At the r2SCAN+rVV10 level, monoclinic Ba6Pt2HI3 (C2/m) shows a calculated E_gap with SO coupling of 0.00 eV.

According to HSE06 hybrid DFT, monoclinic C16H12Cl2N2S3 (C2/c) has a calculated minimum vertical gap between the valence and conduction bands of 3.81 eV and a calculated E_gap with SO coupling of 3.76 eV.

At the r2SCAN meta-GGA level, orthorhombic Y3PdPt2 (Cmmm) shows an optical absorption per unit volume of a small spherical particle in water between 400 and 700 nm of 31 μm²/μm³ and an optical absorption per unit volume of a small spherical particle in water between 700 and 1350 nm of 8.1 μm²/μm³.

At the r2SCAN meta-GGA level, orthorhombic SrLaPtAu (Amm2) shows a CIELAB lightness of 67, a CIE a* of -2, a CIELAB yellow-blue coordinate b* of -9 and a chroma C* of 9.

At the r2SCAN+rVV10 level, RaTe2 (C2/c) shows an E_f of -1.33 eV per atom.

According to r2SCAN meta-GGA, orthorhombic Sr4PtCu3 (Pmm2) has a CIELAB lightness of 78, a CIE a* of -1, a CIELAB yellow-blue coordinate b* of 11 and a chroma C* of 11.

According to r2SCAN shifted to the HSE06 gap, rhombohedral Na4ScIn3S8 (R-3m) has a static index of refraction (electronic only) of 2.35, an electronic contribution to the dielectric constant of 5.50, a refractive index n (λ = 589 nm) of 2.48, a birefringence in the long-wavelength limit of 0.132, a Δn at 589 nm of 0.179 and a direct-transition absorption onset at α = 1 × 10⁴ cm⁻¹ of 3.02 eV.

At the r2SCAN+rVV10 level, C8H23AgN2O5 (P-1) shows a ΔE(VB1–VB2) of 0.00 eV.